Computed values

Compound, Space group, System, Functional, Remark, Result
Ge1 Ni1 Zr1, Pnma, +1% uniaxial strain along [100], PET-OMAD-S (machine-learned potential), -, strain energy Es 0.801 meV/atom; uniaxial normal stress (compression negative) 1.709 GPa
Bi1 Rh1 Se1, P213, "+3% biaxial strain in the (111) plane, other dimensions held", hybrid DFT (HSE06), doubtful: two programs disagree under PBEsol, strain energy Es 28.16 meV/atom
Cu1 Mn1 Rb1 Te2, I-4m2, -1.2% uniaxial strain along [001], MACE-MPA-0 (machine-learned potential), -, strain energy Es 0.338 meV/atom; uniaxial normal stress (compression negative) -0.298 GPa
Hf2 Sn1, I4/mmm, +1.5% biaxial strain in the (001) plane, MACE-MPA-0 (machine-learned potential), -, strain energy Es 4.678 meV/atom; mean in-plane normal stress in the tension-positive convention 2.259 GPa
Cd3 Hg2 S3 Te2, I-4m2, +1.2% uniaxial strain along [001], Stillinger-Weber (force field), -, strain energy Es 0.629 meV/atom; uniaxial normal stress (compression negative) 0.592 GPa
beta-quartz silicon dioxide, -, -2.4% uniaxial strain along [0001], DFT-PBEsol, -, strain energy Es 2.434 meV/atom; uniaxial normal stress (compression negative) -2.229 GPa
Au2 Li2 S1 Se1, C2/m, "+1% biaxial strain in the (010) plane, other dimensions held", DFT-PBEsol, -, strain energy Es 0.744 meV/atom; mean in-plane normal stress in the tension-positive convention 0.574 GPa
Bi1 Se3 Sn1, R-3, "+1.6% biaxial strain in the (0001) plane, other dimensions held", vdW-DF2, -, strain energy Es 3.771 meV/atom; mean in-plane normal stress in the tension-positive convention 1.118 GPa
wurtzite indium(III) phosphide, -, +0.75% shear strain between [0001] and [1-100], SevenNet-l3i5 (machine-learned potential), -, strain energy Es 0.143 meV/atom; shearing stress 0.241 GPa
Cd5 Hg1 S3 Te3, Cm, +0.8% biaxial strain in the (001) plane, Stillinger-Weber (force field), -, strain energy Es 0.925 meV/atom; mean in-plane normal stress in the tension-positive convention 0.640 GPa
Cd1 Cu2 Hf1 Se4, I-42m, "+1% uniaxial strain along [001], other dimensions held", DFT (r2SCAN), -, strain energy Es 0.523 meV/atom; uniaxial normal stress (compression negative) 0.774 GPa
Bi1 S3 Sc1, R3c, "+2% biaxial strain in the (0001) plane, other dimensions held", PET-OMAD-S (machine-learned potential), -, strain energy Es 8.061 meV/atom; mean in-plane normal stress in the tension-positive convention 2.634 GPa